Computed values

CsNdO2 [R-3m]
functional: OFR2
density of states N(E) averaged over approximately EF ± 0.2 eV: 0.793 states/eV per atom
mean Fermi speed: 1.116 10⁵ m/s
spin polarization near the Fermi level: 100 %
largest local magnetic moment (spin contribution): 2.355 Bohr magnetons

CdAg5Zn2 [I4/mmm]
functional: DFT (r2SCAN)
remark: doubtful: the k-mesh, or the interpolation on it, may be too coarse
density of states N(E) averaged over approximately EF ± 0.2 eV: 0.285 states/eV per atom